Calculated properties

PBE run on tetragonal CsO2 [I4/mmm], Ba substituting for Cs, 1 in 8 (remark: doubtful) finished: density of states within about 0.4 eV of the Fermi level = 1.186 states/eV per atom
MACE-MPA-0 (machine-learned potential) run on AlInN2 [Pmc21] finished: volume = 13 Å³/atom
PBE run on Ti4CSe [F222] finished: lattice constant a = 6.505 Å, lattice constant b = 6.512 Å, lattice constant c = 9.515 Å, density = 4.655 g/cm³, mean distance to the nearest neighbour = 2.177 Å, mean distance from Se to its 6 nearest neighbours = 2.358 Å
PBE run on Al2O3 [R3m] finished: lattice constant a = 3.035 Å, lattice constant c = 17.50 Å
PBEsol run on TaGe2 [P6222], Zn substituting for Ge, 5.56% Zn finished: density of states within about 0.4 eV of the Fermi level = 0.301 states/eV per atom
PBEsol run on IrRu (11-20) surface [P-6m2], slab thickness = 4.1 Å finished: work function = 4.9 eV
r2SCAN run on WN (10-10) surface [P63mc], slab thickness = 9.9 Å finished: density of states within about 0.4 eV of the Fermi level = 0.556 states/eV per atom
PBE run on NbTaLi2O6 (11-20) surface [R-3], slab thickness = 10.3 Å finished: theoretical band gap = 3.2 eV
PBEsol+D3(BJ) run on MgZn3O4 [Amm2], (010) surface, 7.9 Å film finished: ionization energy = 5.9 eV
PBEsol run on AgAu [P4/mmm] finished: density of states within about 0.4 eV of the Fermi level = 0.262 states/eV per atom, shear modulus (Hill average) = 34.97 GPa, Young's modulus (Hill average) = 97.22 GPa, highest zone-centre vibration of the computed cell = 169.6 cm⁻¹, energy of mixing from Ag and Au in the Fm-3m structure = -62.06 meV/atom, Poisson's ratio (Hill average) = 0.390
PBE run on CdGeN2 [R3m], (11-20) surface, 8.4 Å film finished: surface energy = 0.5 J/m2
PBE+D3(BJ) run on NbSSe [P3m1], neutral Cu interstitial, 36-atom cell (remark: doubtful) finished: density of states within about 0.4 eV of the Fermi level = 0.663 states/eV per atom
HSE06 run on Sb4S3Te3, nanosheet finished: theoretical widest gap near the Fermi level = 1.243 eV, theoretical gap between filled and empty levels = 1.243 eV
r2SCAN+rVV10 run on Mo (001) surface [Im-3m], slab thickness = 7.8 Å (remark: doubtful: it includes the strain energy of another functional's geometry) finished: surface energy = 4.0 J/m2; vs experimental value: Mo (Im-3m): mean surface energy = 1.96 J/m² (solid-vapor, at the melting point)
r2SCAN run on NiCo2Fe [P3m1], neutral Ni vacancy defect (v_Ni), 36-atom simulation cell, with respect to the elemental phases finished: defect formation energy = 2.0 eV
PBEsol run on HfTiMo2Si4 [C2/m], (100) surface, 6.3 Å film finished: work function = 4.0 eV
WC run on CoSi2, (110) film, about 10 Å thick, with W for the outermost Co finished: work function = 4.9 eV
WC run on LiCl [Immm], neutral Cl vacancy defect (v_Cl), Li-rich chemical potentials, 32 atoms per supercell, biaxial ε∥ = -2% in (110) finished: defect formation energy = 0.9 eV
r2SCAN+rVV10 run on beta-CoAl finished: theoretical band gap = 0.0 eV; vs experimental value: band gap = 0 eV (metallic, no gap)
SevenNet-0+D3(BJ) (machine-learned potential) run on SnS2 [Pa-3] finished: volume = 21 Å³/atom
r2SCAN run on CdPtHf4 (100) surface [C2/m], slab thickness = 5.8 Å (remark: doubtful: it includes the strain energy of another functional's geometry) finished: surface energy = 2.8 J/m2
PBE+D3(BJ) run on Mo2WNbS8 [Pm] finished: volume = 17 Å³/atom
TASK run on SnGe3O8 [C2/m] finished: hole mass (harmonic mean over directions) = 1.247 m_e
r2SCAN run on SnSi5Ge6 [Pmm2], neutral Si vacancy defect (v_Si) (site 3 of 3), 24-atom simulation cell (remark: doubtful) finished: net spin moment of the cell = 0.281 μB, largest spin moment on one atom = 0.033 μB
MACE-MPA-0 (machine-learned potential) run on In3Ga2N2As3 [Cm] finished: energy of formation = -0.1 eV/atom
r2SCAN run on PbSn4Se5 [I4/mmm], (100) surface, 6.3 Å film finished: mean distance to the nearest neighbour = 2.809 Å, distance between the film's outermost nuclei = 4.201 Å, shortest distance between two atoms = 2.663 Å
PBEsol run on C14 Be2Mo [P63/mmc] finished: density of states within about 0.4 eV of the Fermi level = 0.299 states/eV per atom
LDA run on hcp Co [P63/mmc] (remark: doubtful) finished: mean Fermi velocity = 3.416 10⁵ m/s
LDA run on bcc Au (110) surface, slab thickness = 9.2 Å (remark: doubtful: it includes the strain energy of another functional's geometry) finished: surface energy = 1.2 J/m2; vs experimental value: Au (fcc, Fm-3m): mean surface energy = 1.4 J/m² (solid surface tension)
PET-MAD-S 1.6+D3(BJ) (machine-learned potential) run on ScBiTe3 [Cm] finished: volume = 32 Å³/atom
PBEsol run on HfTi3 [Imm2] finished: lattice constant a = 2.991 Å, lattice constant b = 9.393 Å, lattice constant c = 5.129 Å, density = 7.424 g/cm³, mean distance to the nearest neighbour = 2.886 Å, shortest distance between two atoms = 2.879 Å
PET-MAD-S 1.6 (machine-learned potential) run on LiAgCl2 (10-10) surface [R-3m], slab thickness = 8.6 Å finished: surface energy = 0.4 J/m2